Crystal, Space group, System, Functional, Remark, Result
"clean (010) face of orthorhombic NiSi (Pnma, shortest axis b)", -, "Cl atom (in AlCl2; bonded to Al) of reacted AlMeCl2 (split into AlCl2 (on Ni and Si) and CH3 (on Si)), areal coverage of 0.89 per square nanometer", RPBE ΔSCF on r2SCAN+rVV10 geometries, "its lab check passed, but had no case like this; the thin slab distorts; the surface is metastable, as it has a lower form; other products may be lower", Fermi-referenced Cl 2p3/2 XPS binding energy calibrated to a single measured peak 198.45 eV
β-Si3N4(0001) with surface group densities of 6.0 nm⁻² for NH2 and 6.0 nm⁻² for NH, -, "etch step (*N)2(*NH)SiBr + HF(g) → (*N)2SiBrF···*NH2 (HF adding across the Si-N back bond (to *NH)), in-plane cell area of 1.50 nm²", HSE06-D3(BJ)//r2SCAN+rVV10 with a ωB97M-V cluster correction, not checked against measurements, adsorption energy E_ads before reaction (negative = exothermic) -0.63 eV
monoclinic ZrO2(010) sandwiched between TiN(001) electrodes with an excess of 5.5 O atoms/nm², -, O atom (bonded to 2 Ti at 1.99 to 2.14 Å and 2 Zr at 2.17 to 2.23 Å; 1.8 Å into the monoclinic ZrO2(010) from the electrode's outer plane) in a stack, PBEsol ΔSCF on r2SCAN geometries, atoms' shifts narrowly missed their lab check; one small model of the interface; the shift's zero is unsure by a few tenths of an eV, "O 1s BE shift (reference: mean peak position in monoclinic ZrO2(010), 3–5.5 Å from the metal) -0.23 eV; ΔE_init(O 1s) relative to the mean binding energy 3–5.5 Å from the metal in monoclinic ZrO2(010) 0.24 eV; final-state (screening) contribution to the O 1s binding energy shift with respect to the average in monoclinic ZrO2(010) at 3–5.5 Å from the metal -0.47 eV"
Ti adatom on free-standing 1L 1H-WS2 with one top-face S atom exchanged for O, -, activated state for permeation through the membrane, r2SCAN+rVV10, -, "out-of-plane position relative to the sheet center plane 0.64 Å; q_Bader(Ti) 1.52 e; Hirshfeld spin population of Ti, N↑ − N↓ 0.00 μB; net magnetic moment (spin) 0 μB; r_min(Ti–O) 1.85 Å; r_min(Ti–S) 2.41 Å"
amorphous gallium zinc oxide with an atomic Ga:Zn ratio of 1:5, -, "O atom (bonded to 4 Zn at 1.91 to 2.10 Å), no defects, quench #1", r2SCAN meta-GGA, such values missed their lab check; a learned potential made the glass, C_Q (e²qQ/h) of ¹⁷O 2.82 MHz; ηQ 0.56
"HfO2(-111) (monoclinic, hydroxylated, terminal OH 2.3/nm², bridging OH 2.3/nm²)", -, "band of the skeletal bend at C bonded to C and two O (mixed with the skeletal bend at C bonded to C and three F; the lower in wavenumber of 2 such; one mode per cell) at the reacting site after the step OH* + CF3COOH → O2CCF3* + H2O, simulation cell of 1.3 nm²", DFT (PBEsol), such values missed their lab check in r2SCAN+rVV10; the product may have lower forms, harmonic vibrational wavenumber ν̃ 775 cm-1
complexation equilibrium [Pb(H2O)6]²⁺ + NO3⁻ ⇌ [Pb(NO3)(H2O)4]⁺ + 2 H2O in water, -, "ligand, in any protonation state: nitrate", ωB97M-V/C-PCM//B3LYP-D4 with no outer waters, the same calculation in ωB97M-V/SMD missed its lab check, log10 of the stability constant at 25 °C 1.1
TS1 for Y-O cleavage of Y(OH)F(H2O)-OY(OH)2(H2O) (Y2O3 cluster model) by HF + H3O⁺ in aqueous solution, -, "3 further explicit waters, etchant at 1 mol/L, its parts already together, a path on which the metal first binds the new group; at this point: Y-F forms", B3LYP-D4/C-PCM, -, Y–O_LG distance (LG: leaving group) 2.227 Å; imaginary frequency magnitude 99 cm-1; forming Y–F bond distance 3.095 Å; angle between the forming bond and the leaving-group bond 85 °
"(2×1) Si(100) with H on every dimer atom, one each, after 3.4 nm⁻² of the H is displaced by F", -, cell area 1.18 nm², HSE06//r2SCAN+rVV10, r2SCAN+rVV10 missed its lab check on level shifts, "modification-induced vacuum level shift, measured against the potential deep inside the slab 0.83 eV"
InGaZnO4 (R3m) with Al on 25% of the In sites (3.1×10²¹ cm⁻³), -, "crystal with Ga and Zn in separate layers, periodic array of neutral dopants, at the undoped r2SCAN lattice, no spin-orbit coupling", r2SCAN meta-GGA, not checked against measurements, number of itinerant carriers in the host bands per dopant 0.00
dissociative ionization of gaseous SnBrI2 into SnI2 + Br⁺ + 2 e⁻ by electron impact, -, -, B2GP-PLYP-D3(BJ)//ωB97X-D3(BJ), not checked against measurements, thermochemical threshold Eth(0 K) 13.23 eV
the hcp Ru(0001) / 12.3 S atoms per nm² / hcp Ru(0001) junction, -, "listed from the bottom up, close-packed rows parallel", r2SCAN meta-GGA, an idealized interface, mean net Bader charge on interlayer S -0.45 e; minimum S-Ru internuclear distance 2.24 Å
Al3Ni, Pnma, Al on Ni's site, PBEsol + defect scattering theory, not checked against measurements, direction-averaged residual resistivity per atomic percent in the dilute limit 11.4 μΩ cm per at.%
gas-phase reaction SnMe3(OiPr) → SnMe3(OH) + propene, -, -, PBE0-D3(BJ), not checked against measurements, "one-step enthalpy of the transition state relative to the reactants at 298 K 247.8 kJ/mol; entropy change from reactants to transition state at 298 K and 1 bar, one step 9 J/(mol K)"
NH3-promoted Si–N hydrolysis of the silicon nitride model cluster Si(OH)3-NH2 in water, -, "microsolvated by 3 extra waters, 1 mol/L etchant, associative route", ωB97M-V/SMD//B3LYP-D4, this method missed its lab check, "relative Gibbs energy of the pre-reactive complex (25 °C, separated reactants as zero) 27.9 kJ/mol; Gibbs free energy of the first transition state (Si-O bond formation and H transfer) relative to the separated reactants at 25 °C 44.3 kJ/mol; Gibbs free energy at 25 °C of adduct intermediate Int1 referenced to the infinitely separated reactants 18.5 kJ/mol; Gibbs free energy of the second intermediate (adduct) relative to the separated reactants at 25 °C -2.4 kJ/mol; ΔG‡ for Si-N bond cleavage via TS3 measured from the separated reactants at 25 °C 7.7 kJ/mol; free energy of the product complex with respect to the isolated reactants at 25 °C -35.8 kJ/mol"
an interstitial O2 molecule in amorphous In-Zn oxide (In:Zn = 1:3), -, "at a site beside a void where it rests at charge -1 as a superoxide ion, with O bonded to Zn at 2.15 Å, Zn at 2.31 Å, and O bonded to Zn at 2.06 Å, Zn at 2.21 Å, Fermi level at the conduction band minimum, against O2 gas", HSE06 (relaxed in HSE06), "a learned potential made the glass; not checked against measurements, and a related check on crystals missed; without dispersion; one site in one model", energy required to form the defect in charge state -1 0.56 eV; energy required to form the defect in charge state -2 0.26 eV
a-InGaZnO4 with interstitial H, -, -, HISS, a learned potential made the glass; not checked against measurements, "SD over sites of the lowest one-hop proton transfer barrier to another O, charge state +1 0.27 eV"
"HfO2 (Pbcn, SG 60) with barium at 3.12% of cation sites, charge neutrality being kept by oxygen vacancies at 1.56% of oxygen sites", -, "epitaxially strained to the (001) plane of the polar phase at -3% biaxial strain, in its own lowest-energy orientation, single Hf31BaO63 SQS", HSE06 on r2SCAN+rVV10 geometries, not checked against measurements, theoretical E_gap (counting any defect levels) 5.60 eV
an isolated pair of neutral Mn and Pd atoms, -, "lowest electronic state found, relative to the separate atoms", scalar-relativistic r2SCAN, not checked against measurements, interatomic potential energy U(r) at r = 1.2 Å 44.10 eV; interatomic potential energy U(r) at r = 1.3 Å 27.67 eV; interatomic potential energy U(r) at r = 1.4 Å 16.99 eV; interatomic potential energy U(r) at r = 1.5 Å 9.724 eV; interatomic potential energy U(r) at r = 1.6 Å 5.043 eV; interatomic potential energy U(r) at r = 1.8 Å 0.027 eV
dissociation of adsorbed CH2C(CH)O into CH2CCH* and O* on Si-terminated NiSi2(111), -, -, harmonic transition-state theory on optB88-vdW//rev-vdW-DF2, the same calculation in rev-vdW-DF2 missed its lab check on barriers, "log10(kf/s⁻¹) at 200 °C 2.6; log10(kf/s⁻¹) at 300 °C 4.5; log10(kf/s⁻¹) at 400 °C 6.0; common logarithm of the rate constant of the back reaction in s⁻¹ per site, at 300 °C and unit coverages 6.4"
•Si≡Si3 defect near the SiO2/Si(001) interface in model 3, -, "0.8 Å into the Si from interface 2, total charge 0, reaction: Si• + H2 → Si-H + H", r2SCAN+rVV10, one path at one site in one model; a doubtful saddle; no saddle lies above both ends; the same calculation in HSE06 missed its lab check, ETS relative to neutral DB + H2(g) 1.23 eV
α-cristobalite SiO2 cut along the (101) plane and hydroxylated to 4.9 Q³ Si–OH groups per nm², -, "etch step (*O)2(*S)SiF + HCl(g) → (*O)2SiClF + *SH (HCl breaking the Si-S back bond; S in place of one of the site's O neighbours), in-plane cell area of 1.63 nm²", r2SCAN+rVV10, -, newly formed Si–Cl bond distance in the product state 2.04 Å; newly formed S–H bond distance in the product state 1.34 Å
CoCp(CO) adsorbed on Co/Si-terminated CoSi(100), -, -, r2SCAN+rVV10//rev-vdW-DF2, "the same calculation in rev-vdW-DF2 missed its lab check; some starts fell apart, so it may be short-lived; the slab's lower magnetic state isn't used", "formation energy (reference phases: Co(s), CH4(g), H2O(g), H2(g)) 6.50 eV"
gaseous ReH3, -, name: rhenium trihydride, CCSD(T)//ωB97X-D3(BJ), not checked against measurements; the ion may have a lower form, anion vertical detachment energy 1.40 eV